Compound & Symmetry & System & Theory & Remark & γ$_{surf}$ [J/m²] \\
\hline
L12 In$_{3}$Sc(111) surface & Pm$\bar{3}$m & 10.3 Å thick & GGA-PBEsol & - & 0.7 \\
orthorhombic AlIn$_{2}$P$_{3}$(010) surface & Imm2 & 12.2 Å thick & GGA-PBEsol & - & 0.7 \\
orthorhombic silver indium sulfide(110) surface & - & 10.6 Å thick & r²SCAN+rVV10 & - & 0.7 \\
IrCo3Ni2 & P-3m1 & (10-10) surface, 4.4 Å film & GGA-PBEsol & - & 2.7 \\
Al4GeO8 & C2/m & (001) surface, 22.7 Å film & GGA-PBEsol & - & 1.7 \\
tetragonal PSnSr(100) surface & P4/nmm & 6.5 Å thick & r²SCAN & doubtful: it includes the strain energy of another functional's geometry & 0.7 \\
tetragonal CN$_{2}$Nb$_{4}$(100) surface & I$\bar{4}$m2 & 6.6 Å thick & GGA-PBE & doubtful: it includes the strain energy of another functional's geometry & 1.7 \\
orthorhombic Ba$_{3}$P$_{4}$(010) surface & Fdd2 & 18.3 Å thick & CHGNet 0.3.0 (machine-learned potential) & - & 0.2 \\